Calculated properties

Compound  Space group  System  Theory  Remark  Result
Co2Al3  I4/mmm  manganese-for-cobalt substitution, site fraction 1/10  SevenNet-l3i5 (machine-learned potential)  -  ΔE_sub 0.6 eV
(001)-oriented Sc3GeS2 surface  Immm  thickness t = 11.2 Å  r2SCAN meta-GGA  -  surface energy γ 1.1 J m-2
InGa4AlAs3N3  P1  -  DFT (PBEsol)  -  mixing energy relative to InGa4AlN6 and InGa4AlAs6 in the P3 structure 180.6 meV/atom
(001)-oriented Ta2Mo2C3 surface  C2/m  thickness t = 5.2 Å  HSE06 hybrid DFT  -  computed band gap E_g 0.0 eV
PtZn3  Pm-3m  copper-for-platinum substitution, site fraction 1/8  DFT (PBEsol)  -  electronic DOS in a window of about ±0.4 eV centered on the Fermi energy 0.291 states/eV per atom
(110)-oriented CaAuZn3 surface  Cmcm  thickness t = 5.1 Å  r2SCAN meta-GGA  doubtful  electron work function 3.7 eV
1T-ZrTe2  P-3m1  Y substituting for Zr, 1 in 9  rSCAN  -  electronic DOS in a window of about ±0.4 eV centered on the Fermi energy 0.216 states/eV per atom
MnPt5P  P4/mmm  neutral manganese vacancy, 28-atom host supercell  DFT (PBEsol)  -  electronic DOS in a window of about ±0.4 eV centered on the Fermi energy 0.591 states/eV per atom; near-E_F spin polarization 29.64 %; net spin magnetization integrated over the cell 12.49 Bohr magnetons; largest on-site spin moment 3.868 Bohr magnetons
Ni2SiO4  Fd-3m  Pd substituting for Ni, 1 in 8  DFT (PBEsol)  -  largest on-site spin moment 1.579 Bohr magnetons
FeCuSbAsO6  R3  -  DFT (PBEsol)  -  largest on-site spin moment 1.812 Bohr magnetons
CsAcS2  R-3m  -  HSE06 hybrid DFT  -  volume per atom 35 A^3/atom
(100)-oriented LaPtRhGe2 surface  P4/nmm  thickness t = 4.3 Å  r2SCAN meta-GGA  -  mean nearest-neighbor separation 2.538 Å; film thickness (nucleus to nucleus) 2.668 Å; closest atom–atom distance 2.429 Å